Simulation summary

1. amorphous InGaZnO4 of low density (5.24 g/cm³), Zn atom (bonded to 4 O; 2.78 Å from the defect) at interstitial H (charge -1; as a hydroxyl; nearest metals Ga at 2.4 Å, Zn at 2.8 Å, In at 2.9 Å, Ga at 3.0 Å and Ga at 3.2 Å): DFT (r2SCAN) (remark: such values missed their lab check; a learned potential made the glass; it may ionize in a larger cell; metals trap two of the electrons, and in HSE06 such forms are almost never as stable as charge +1; includes a lasting rearrangement of the glass) quadrupole coupling C_Q of ⁶⁷Zn -32.9 MHz, field-gradient asymmetry η 0.44